DFT results

formula; space group; system; method; remark; energy relative to the Pmn21 structure [meV/atom]
tetragonal ordered In0.5Al0.5N; No. 115; -; PBEsol; -; 3.97
trigonal ordered Ga0.5Al0.5N; No. 156; -; PET-OMat-S (machine-learned potential); -; 2.67
Ag2ZnSnS4; I-4; -; LDA; -; -13.34
cubic HGaO2; No. 198; -; PBEsol; -; 89.45
Cu2ZnSnS4; I-42m; -; rSCAN; doubtful: it includes the strain energy of another functional's geometry; -5.62
TiNbO4; I-4m2; -; PBEsol; doubtful: it includes the strain energy of another functional's geometry; 25.92
rhombohedral ordered ZnS0.5Se0.5; No. 160; -; Stillinger-Weber (force field); -; 1.84
rhombohedral ordered Mg0.5Zn0.5O; No. 166; -; WC; -; -4.10
pyrite-type HInO2; -; input structure: Pa-3; PBE; doubtful: it includes the strain energy of another functional's geometry; 39.78
tetragonal silver gallium sulfide (AgGaS2); No. 115; -; WC; doubtful: it includes the strain energy of another functional's geometry; -67.03
tetragonal TiVO4; No. 119; starting from the F222 structure; SevenNet-0 (machine-learned potential); -; -12.08